DFT results

non-crystalline Si₂N₂O, one He atom, one amorphous cell, at its Si7N6O1 ring bottleneck, nearest atom 1.91 Å from the center in the gas-free matrix, minimum penetrant–matrix distance He–O 2.04 Å by rev-vdW-DF2 on r2SCAN+rVV10 geometries (remark: not checked against measurements; a learned potential made the glass) → percolation barrier for permeation through the glass, measured from the free gas 0.99 eV, bottleneck energy of the easiest diffusion path through the glass, relative to the most stable site 0.88 eV